## amorphous hydrogenated carbon (a-C:H) containing 36 at.% hydrogen (C96H54 model), one He atom, at one cell's bottleneck, in a ring of 26 C atoms, centred 1.47 Å from the nearest atom of the undisturbed glass, closest contact He to H 1.81 Å
transition-state theory on r2SCAN+rVV10 results
remark: not checked against measurements; the glass is a bond-switching model; uncertain by an order of magnitude or more; a real film may be far more permeable
cell-specific log10 permeability (mol/(m s Pa), dilute gas, T = 25 °C): -22.8
cell-specific log10 permeability (mol/(m s Pa), dilute gas, T = 200 °C): -19.3
cell-specific log10 permeability (mol/(m s Pa), dilute gas, T = 400 °C): -17.5